DFT results

When LiCu₅Al₆Te₁₂ (space group C2, #5) is calculated with r2SCAN, the ΔHf is -0.49 eV/atom. When Au2TaF3 (space group Pm) is calculated with r2SCAN, the maximum local magnetic moment is 0.12 Bohr magnetons, the net magnetization is 0.00 T, the magnitude of the spin polarization at the Fermi level is 1 % and the energy change from FM to the most stable non-FM ordering is 7 meV per magnetic atom. We ran r2SCAN on CaLaO2 (space group P4/nmm) and found that its cell volume per atom is 15.6 Å³ per atom. When Cu₅InO₄ (space group P2/c, #13) is calculated with r2SCAN+rVV10, the cell volume per atom is 12.5 Å³ per atom. We ran HSE06 on BaMn₃FeF₁₁ (space group R3c, #161) and found that its calculated smallest direct gap is 2.52 eV, its ρ is 4.00 g/cc and its energy relative to the most stable decomposition products is 32 meV/atom. When Mn₂CoGa (space group P4₂/mnm, #136) is calculated with r2SCAN, the degree of spin polarisation of a current flowing in the best direction is 31 %, the maximum altermagnetic splitting ΔE_max is 0.57 eV, the average altermagnetic spin splitting is 0.073 eV and the energy by which the lowest altermagnetic ordering is favored over its best non-AM competitor is 46.0 meV per magnetic atom. We ran HSE06 on KBa₅Hf₄RuTcO₁₈ (space group P2/m, #10) and found that its maximum local magnetic moment is 1.72 Bohr magnetons, its net magnetization is 0.00 T and its energy change from FM to the most stable non-FM ordering is -31 meV per magnetic atom. We ran HSE06 on Si₃O₆Br (space group C2/m, #12) and found that its calculated bandgap is 2.95 eV.